r²SCAN run on orthorhombic titanium disilicide (Cmcm), yttrium atom occupying a titanium lattice site (YTi), rich limits set by the pure elements or spontaneous vacancies, ignoring other compounds (remark: not checked against measurements) finished: defect formation energy of dissolved Y, Ti-rich chemical potentials, bulk Y reference = 1.02 eV, defect formation energy of dissolved Y, Si-rich chemical potentials, bulk Y reference = -0.39 eV
r²SCAN run on adsorbate-free monoclinic HfO2(-111), one impact of a neutral 25 eV Xe atom, incident along the normal, aimed at a point 0.1 Å from the highest Hf atom, on a line that passes 1.69 Å from O at the top and 0.10 Å from Hf 0.9 Å below the top, slab at 0 K, at the moment of the greatest force on the projectile (remark: not checked against measurements; one trajectory, not a mean) finished: potential energy referenced to the undisturbed surface and a distant projectile = 16.31 eV
optB88-vdW on rev-vdW-DF2 geometries run on TiO2 (anatase, (101) surface, no adsorbates), ordered monolayer of the carboxylic acid C13H23F3O2 (R-COOH → RCOO* + H*, R = 12,12,12-trifluorododecyl, H* on a surface anion) (remark: this kind of calculation missed its lab check; at one density or more, protons moved, so the layer isn't quite the equation's product) finished: most stable coverage by energy per molecule (among 2.58, 3.45 and 3.88) = 3.45 molecules/nm²
r²SCAN+rVV10 on rev-vdW-DF2 geometries run on bare monoclinic ZrO2(-111), ordered monolayer of the phosphonic acid C11H23O3P (R-PO(OH)2 → RPO3H* + H*, R = undec-10-enyl, H* on a surface anion), 2.25 molecules per nm², 1 per cell (remark: not checked against measurements; protons moved, so the layer isn't quite the equation's product) finished: per-molecule reaction energy ΔE_r (from the uncoated surface and gaseous reactant, ΔE_r < 0 favorable) = -4.52 eV
rev-vdW-DF2 with HSE06 band edges run on tetragonal Al2SbAs (P-4m2), titanium atom occupying an aluminum lattice site (TiAl), an ordered alloy, with the pure elements as reservoirs (remark: not checked against measurements) finished: energy of defect formation with the Fermi level at the gap centre = 0.94 eV, thermodynamically stable charge state at E_F = E_VBM + E_g/2 = 1 e
ωB97M-V/C-PCM//B3LYP-D4 run on Si–N bond scission by N(CH3)4⁺/OH⁻ in water for the Si(NH2)2(OH)-NH2 cluster model of silicon nitride, 3 further explicit waters, etchant at 1 mol/L, its parts already together, associative path (remark: this method missed its lab check) finished: G(reactant complex) − G(separated reactants) at 25 °C = -2.8 kJ mol⁻¹, Gibbs energy of activation for TS1 measured from the separated reactants (Si-O formation and H transfer, 25 °C) = 60.3 kJ mol⁻¹, Gibbs energy change from the separated reactants to the first intermediate (adduct) at 25 °C = 23.5 kJ mol⁻¹, G(TS2) − G(separated reactants) for H transfer at 25 °C = 43.9 kJ mol⁻¹, free energy of intermediate 2 (an adduct) with respect to the isolated reactants at 25 °C = 4.4 kJ mol⁻¹, Gibbs free energy change from the isolated reactants to the third transition state (coupled Si-N cleavage and H transfer) at 25 °C = 9.1 kJ mol⁻¹
optB88-vdW//rev-vdW-DF2 run on the reaction Ru(CO)4* → Ru(CO)3* + CO* on Ru(0001) precovered with 9.8 H per nm², 1.02 nm² cell (remark: the same calculation in rev-vdW-DF2 missed its lab check on clean surfaces' barriers; a ligand is bound by another atom than usual; it may split as it lands) finished: intrinsic activation energy of the surface step, from the adsorbed reactant = 0.15 eV
r²SCAN run on amorphous Ga2O3, O atom (bonded to 3 Ga at 1.82 to 1.94 Å) (the lower in coupling of 2 such), defect-free, quenched sample 8 (remark: such values missed their lab check; a learned potential made the glass) finished: ¹⁷O quadrupolar coupling constant C_Q = 4.25 MHz, EFG asymmetry parameter η = 0.88
r²SCAN+rVV10//rev-vdW-DF2 run on elementary step Rh(acac)(CO)2(ads) → Rh(acac)(CO)(ads) + CO(ads) on NH-precovered Rh(211) (7.9 NH/nm²), 1.78 nm² cell, acac: acetylacetonate (remark: the same calculation in rev-vdW-DF2 missed its lab check on clean surfaces' barriers; the barrier may be too high, as the path starts above the reactants' lowest state; the layer rearranges into a higher form than its reference, and a lower one may exist; the slab's lower magnetic state isn't used; it binds differently on the clean surface) finished: transition-state energy relative to that on the clean surface, both referenced to the gas phase = 2.74 eV
G0W0@ωB97X-D3(BJ)//ωB97X-D3(BJ) run on gaseous Mg(SiH3)Cl, name: chloro(silyl)magnesium (remark: not checked against measurements) finished: ionisation energy of occupied level 2, counted from the highest, degenerate levels grouped = 11.4 eV, ionisation energy of occupied level 3, counted from the highest, degenerate levels grouped = 12.5 eV, ionisation energy of occupied level 4, counted from the highest, degenerate levels grouped = 12.6 eV, ionisation energy of occupied level 5, counted from the highest, degenerate levels grouped = 17.6 eV, ionisation energy of occupied level 6, counted from the highest, degenerate levels grouped = 23.9 eV
rev-vdW-DF2 run on clean Si(001)-2×1, band of the Si-H stretch of SiH bonded to Ge and two Si (one mode per cell) at the reacting site after the step SiHCl3(g) → SiCl3* + H* (at the two atoms of one dimer (bare Si and bare Ge)), 2.4 nm² cell (remark: not checked against measurements; the product may have lower forms) finished: out-of-plane IR intensity per cell = 7.9 km/mol
r²SCAN run on amorphous GaZnO_x (Ga/Zn = 1/1), O atom (bonded to 2 Ga and 1 Zn; 3.18 Å from the defect) at interstitial H (charge +1; as a hydroxyl; nearest metals Ga at 2.4 Å, Zn at 2.5 Å, Ga at 2.6 Å, Zn at 3.1 Å and Zn at 3.1 Å) (remark: not checked against measurements; a learned potential made the glass; includes a lasting rearrangement of the glass; without the cell's charged background, about 0.2 eV higher per unit of positive charge; with the core hole its sign may differ) finished: initial-state O 1s core-level shift (CLS) from the mean O binding energy in the defect-free film = 0.20 eV, defect-induced initial-state shift in the O 1s binding energy of the same atom = 0.28 eV
r²SCAN+rVV10 run on Nb on W's site beside F on S's site in free-standing monolayer 2H-WS2 (remark: not checked against measurements) finished: binding energy E_b for neutral defects (positive if bound) = 1.83 eV
r²SCAN+rVV10 run on initially bare tetragonal SrTiO3(001), SrO-ended, after replacing 5.0 O per nm² by 2 Br each, reaction O(surface) + 2 HBr(g) → 2 Br(surface) + H2O(g), 1.21 nm² cell (remark: not checked against measurements; a rebuilt layer, which a real surface needn't reach) finished: coverage-averaged reaction energy, 0 → this coverage = -2.50 eV, interval-averaged reaction energy (coverage from 2.5/nm² to the current coverage) = -1.73 eV
r²SCAN+rVV10 run on uncovered MgO (100) crystal face, etch step PF3(g) → F (on 2 Mg) + PF2 (on 2 Mg and 1 O), with the surface's Mg-O parted (PF3 breaking its P-F bond), 1.41 nm² cell (remark: the product is barely a minimum) finished: change in outward dipole moment per cell from the initial surface to the adsorbed products = -0.45 e Å
r²SCAN+rVV10 with PBEsol's Born charges and ε∞ run on perovskite-phase SrZrO3 with 1 bismuth and 1 lithium co-substituted for strontium in every 8 formula units, lowest arrangement found, stress-free, space group Pm, pseudocubic axes a ≤ b ≤ c, single domain at 0 K and fixed strain (remark: this method missed its lab check; another form of the cell is lower in this method; the cell is polar, so this may be a frozen ferroelectric's response) finished: smallest principal value of the zero-frequency dielectric tensor = 33.3, intermediate principal value of the static permittivity tensor = 34.4, largest eigenvalue of the static dielectric tensor = 49.4